DFT results

diamond cubic Si in #227, Sc at an interstitial site, charge +2, spin 1/2, about C3v symmetry, nucleus: Si with 4 Si at 2.35 to 2.47 Å and 1 Sc at 2.77 Å, 2.77 Å from the atom with the most spin, mean of 3 alike / DD-PBE0 on HSE06 geometries / net spin on the atom (in its Voronoi cell): 0.025 electrons